Crystal & Case & Theory & Remark & Co-adsorption energy of both molecules before reaction (negative if bound) [eV] \\
\hline
amorphous SiO2 with 4.1 Si-CH3 per nm² & etch step (*O)3Si(CH3) + HF(g) + H2O(g) → (*O)3SiF + CH4(g) + H2O(g) (HF replacing CH3, with H2O as the proton's relay), at a site where one Si atom starts bonded to O at 1.62, O at 1.64, O at 1.67, C at 1.85 Å, 1.45 nm² cell & rev-vdW-DF2//r²SCAN+rVV10 & not checked against measurements; one patch of a glass that a learned potential made; one site of one small amorphous model & -0.94 \\